DFT results

We ran LAK on r²SCAN geometries on a Zn atom (bonded to 4 O; 3.55 Å from the defect) at an O vacancy (charge +2; the missing O was bonded to 3 In and 1 Ga; nearest metals In at 2.2 Å, Ga at 2.2 Å, In at 2.4 Å, In at 2.9 Å and Zn at 3.5 Å) in non-crystalline InGaZnO4 (remark: such values missed their lab check; a learned potential made the glass) and found that its quadrupole coupling C_Q of ⁶⁷Zn is 17.7 MHz.